Formula & Space group & System & Functional & E$_{surf}$ [J/m^2] \\
\hline
(001) Mg$_{3}$Rb$_{4}$H$_{10}$ surface & Cmce & terminated by a half-occupied layer of H over Mg & r²SCAN & 0.35 \\
(111) Sr$_{2}$BaO surface & Fd$\bar{3}$m & terminated by a half-occupied layer of Sr over Ba & r²SCAN+rVV10 & 0.43 \\
(0001) Ir$_{2}$B$_{3}$ surface & P6$_{3}$/mmc & terminated by a half-occupied layer of B over Ir & r²SCAN & 2.29 \\
CaNiIn5 & P4/mmm & (100) surface, ending in half a plane of In over CaNiIn2 & r²SCAN & 0.80 \\
(100) Heusler AlMnPd$_{2}$ surface & Fm$\bar{3}$m & terminated by a half-occupied layer of MnAl over 2 Pd & r²SCAN & 1.85 \\
(10$\bar{1}$1) Rh$_{4}$FeGe$_{2}$ surface & R$\bar{3}$m & terminated by Rh over Ge, Rh and Fe & r²SCAN & 1.91 \\
(010) NiFe$_{2}$ surface & Cmcm & terminated by FeNi over 2 Fe & r²SCAN & 2.35 \\
(103) ThCr2Si2-type Co$_{2}$PuSi$_{2}$ surface & - & terminated by Co over Si & r²SCAN & 1.72 \\
(001) RuTaP surface & Pnma & terminated by Ru over P & r²SCAN & 2.45 \\
(010) Ga$_{3}$CuYb surface & C2/m & terminated by Ga3CuYb over Ga3CuYb & r²SCAN & 1.13 \\
(0001) Zn$_{2}$SrAs$_{2}$ surface & P$\bar{3}$m1 & terminated by Zn over As & r²SCAN & 0.51 \\
oldhamite (CaS) & - & (210)-oriented surface, terminated by CaS over CaS & r²SCAN & 0.82 \\
Zn2Ti3O8 & P4332 & (210) surface, ending in O (out of TiO) over O, Zn, TiO3, Ti (out of TiO) and 3 O & r²SCAN & 1.11 \\
(100) monoclinic CuF$_{2}$ surface & P2$_{1}$/c & terminated by F over Cu & r²SCAN & 0.28 \\
(100) AlPt$_{5}$P surface & P4/mmm & terminated by a half-occupied layer of Pt$_{2}$Al over Pt$_{3}$P & r²SCAN & 1.86 \\
(001) Ti$_{2}$Sr$_{2}$O$_{5}$ surface & P4/mmm & terminated by a half-occupied layer of Sr over 2 O & r²SCAN & 1.12 \\
(21$\bar{3}$4) WBa$_{3}$O$_{6}$ surface & R$\bar{3}$ & terminated by Ba over Ba$_{2}$O$_{6}$ & r²SCAN & 0.57 \\
(101) WGe$_{2}$ surface & I4/mmm & terminated by Ge over W & r²SCAN & 1.52 \\
(001) VKP$_{2}$S$_{7}$ surface & C2 & terminated by a half-occupied layer of K over S & r²SCAN & 0.11 \\
(10$\bar{1}$) ordered Hf$_{0.5}$Ti$_{0.5}$O$_{2}$ surface & P2/c & terminated by O over HfTiO$_{2}$ & r²SCAN & 1.61 \\
(100) Ti$_{2}$Sr$_{3}$O$_{5}$F$_{4}$ surface & I4/mmm & terminated by Ti2Sr3O5F4 over Ti2Sr3O5F4 & r²SCAN & 0.86 \\
(100) BaSb$_{3}$ surface & C2/m & terminated by Sb over 2 Sb & r²SCAN+rVV10 & 0.57 \\
(10$\bar{1}$) BiAg$_{5}$O$_{4}$ surface & P2$_{1}$/c & terminated by a half-occupied layer of Ag over O, O, Ag$_{2}$Bi, Ag$_{2}$O$_{4}$, Ag$_{2}$Bi, O, O and 4 Ag & r²SCAN & 0.63 \\
(100) monoclinic Co$_{2}$NiSe$_{4}$ surface & - & terminated by a half-occupied layer of Ni over 2 Se & r²SCAN & 0.61 \\